formula; case; method; remark; ΔE_relax (cation, neutral geometry → cation geometry) [eV]
gaseous B(iPr)3; name: triisopropylborane; ωB97M-V//ωB97X-D3(BJ); -; -0.78
gaseous FeCpEt(CO)2; name: dicarbonyl(cyclopentadienyl)(ethyl)iron; ωB97M-V//ωB97X-D3(BJ); -; -0.33
gaseous BH(iPr)2; name: diisopropylborane; ωB97M-V//ωB97X-D3(BJ); -; -0.80
gaseous SiF2(NiPr2); name: (diisopropylamido)difluorosilicon; ωB97M-V//ωB97X-D3(BJ); the ion is at best metastable; -1.20